Computed values

crystal	space group	system	functional	remark	result
Na3O4F	I4/mmm, No. 139	-	r²SCAN	-	density of electronic states g(E) within roughly 0.2 eV on either side of the Fermi level 0.845 states/eV per atom
ZnIn	P63/mmc	-	GGA-PBEsol	-	density of electronic states g(E) within roughly 0.2 eV on either side of the Fermi level 0.309 states/eV per atom; average Fermi velocity 12.06 10⁵ m/s; Drude plasma energy ħω_p averaged over directions 8.283 eV; ħω_p,ab 8.406 eV; c-axis Drude plasma frequency 8.031 eV; orientation-averaged ρλ product 9.684 10⁻¹⁶ Ω m²
Cr4NbTi	F-43m, No. 216	-	LDA	-	density of electronic states g(E) within roughly 0.2 eV on either side of the Fermi level 0.680 states/eV per atom
tetragonal CuSrO2	-	+1.6% biaxial strain in the (001) plane, other dimensions held	HSE	-	density of electronic states g(E) within roughly 0.2 eV on either side of the Fermi level 0.145 states/eV per atom; strain energy per atom 7.715 meV per atom; mean in-plane stress σ∥ (positive = tensile) 5.624 GPa
Sn3PbSi2	Imm2	+1.2% biaxial strain in the (100) plane	PBEsol+D3	-	density of electronic states g(E) within roughly 0.2 eV on either side of the Fermi level 0.108 states/eV per atom
SnNbTiC	P-6m2, No. 187	-	LDA (VWN)	-	density of electronic states g(E) within roughly 0.2 eV on either side of the Fermi level 0.601 states/eV per atom
CoPtO2	R-3m, No. 166	-	GGA-PBEsol	-	density of electronic states g(E) within roughly 0.2 eV on either side of the Fermi level 0.199 states/eV per atom; average Fermi velocity 5.793 10⁵ m/s; Voigt–Reuss–Hill shear modulus 109.2 GPa; VRH-averaged elastic modulus E 288.7 GPa; elastic constant C11 384.6 GPa; elastic constant C12 173.4 GPa
PtNbHfS6	P3m1, No. 156	on the lattice of HfTiPtS6	r2SCAN+rVV10	-	density of electronic states g(E) within roughly 0.2 eV on either side of the Fermi level 0.268 states/eV per atom
ZrTi2HfN4	P3m1, No. 156	on the lattice of HfTi2MoN4	mBEEF	-	density of electronic states g(E) within roughly 0.2 eV on either side of the Fermi level 0.330 states/eV per atom
InZnTi4N2	P-6m2, No. 187	-2% uniaxial strain along [1-100]	GGA-PBEsol	-	density of electronic states g(E) within roughly 0.2 eV on either side of the Fermi level 0.478 states/eV per atom; strain energy per atom 3.971 meV per atom; applied uniaxial stress (σ > 0 for tension) -4.987 GPa
LiO8	C2, No. 5	-2.4% biaxial strain in the (001) plane, other dimensions held	OFR2	-	density of electronic states g(E) within roughly 0.2 eV on either side of the Fermi level 0.252 states/eV per atom
PdAu2In4	R-3m	-	r2SCAN+rVV10	-	density of electronic states g(E) within roughly 0.2 eV on either side of the Fermi level 0.358 states/eV per atom
VRhZn	P4/nmm	-1% biaxial strain in the (001) plane	HSE	doubtful: the average over energy may be far from the value at the Fermi level itself, and can even change the other way	density of electronic states g(E) within roughly 0.2 eV on either side of the Fermi level 0.298 states/eV per atom
η-Ti3N2	R-3m	-	r²SCAN	-	density of electronic states g(E) within roughly 0.2 eV on either side of the Fermi level 0.626 states/eV per atom
WVN	P31m, No. 157	-	HSEsol	-	density of electronic states g(E) within roughly 0.2 eV on either side of the Fermi level 0.487 states/eV per atom
Ag4HfMg	Cmmm, No. 65	at 3 GPa	r2SCAN+SOC	-	density of electronic states g(E) within roughly 0.2 eV on either side of the Fermi level 0.370 states/eV per atom
Mo2WTaN4	Pmm2, No. 25	-	AM05	-	density of electronic states g(E) within roughly 0.2 eV on either side of the Fermi level 0.473 states/eV per atom
TaB	Cmcm, No. 63	+1.6% biaxial strain in the (001) plane	rSCAN	-	density of electronic states g(E) within roughly 0.2 eV on either side of the Fermi level 0.218 states/eV per atom; average Fermi velocity 6.465 10⁵ m/s
Pb3Ge2Si	P3m1, No. 156	on the lattice of Sn3Ge2Si	r²SCAN	-	density of electronic states g(E) within roughly 0.2 eV on either side of the Fermi level 0.072 states/eV per atom
MnNa2O2	P-3m1, No. 164	-	TASK	-	density of electronic states g(E) within roughly 0.2 eV on either side of the Fermi level 0.385 states/eV per atom; spin polarisation in the vicinity of the Fermi level 82.49 %; maximum spin magnetic moment on a single atom 4.132 Bohr magnetons
Sn6PtPdSr2	Amm2, No. 38	-	GGA-PBEsol	-	density of electronic states g(E) within roughly 0.2 eV on either side of the Fermi level 0.358 states/eV per atom
Ti3Ir2Ga3	P-62m	-	r2SCAN+rVV10	-	density of electronic states g(E) within roughly 0.2 eV on either side of the Fermi level 0.316 states/eV per atom
In4Rb	I4/mmm, No. 139	-	BEEF-vdW	-	density of electronic states g(E) within roughly 0.2 eV on either side of the Fermi level 0.461 states/eV per atom
In4AuPd	P4/mmm, No. 123	-	mBEEF	-	density of electronic states g(E) within roughly 0.2 eV on either side of the Fermi level 0.326 states/eV per atom
SnZn6Nb	P4/mmm, No. 123	on the lattice of NbPd6Sn	GGA-PBEsol	-	density of electronic states g(E) within roughly 0.2 eV on either side of the Fermi level 0.347 states/eV per atom
AlPtMo3Ti3	R3, No. 146	-	rev-vdW-DF2	-	density of electronic states g(E) within roughly 0.2 eV on either side of the Fermi level 0.971 states/eV per atom
CrHfC	P3m1, No. 156	-	HSE	-	density of electronic states g(E) within roughly 0.2 eV on either side of the Fermi level 0.234 states/eV per atom; spin polarisation in the vicinity of the Fermi level -81.21 %; elastic constant C11 333.0 GPa; elastic constant C12 70.85 GPa; elastic constant C13 42.98 GPa; elastic constant C33 210.7 GPa
Cu2BaP4	I4/mmm, No. 139	-	HSE	-	density of electronic states g(E) within roughly 0.2 eV on either side of the Fermi level 0.261 states/eV per atom
V2SiMoC4	P3m1	-	BLYP	-	density of electronic states g(E) within roughly 0.2 eV on either side of the Fermi level 0.561 states/eV per atom
La2Mg	C2/c, No. 15	-	HSE	-	density of electronic states g(E) within roughly 0.2 eV on either side of the Fermi level 0.889 states/eV per atom
AlRu3	Fm-3m, No. 225	on the lattice of Fe3Al	AM05	-	density of electronic states g(E) within roughly 0.2 eV on either side of the Fermi level 0.911 states/eV per atom; average Fermi velocity 2.369 10⁵ m/s
Pb2Si	I-4m2, No. 119	-	r²SCAN	-	density of electronic states g(E) within roughly 0.2 eV on either side of the Fermi level 0.220 states/eV per atom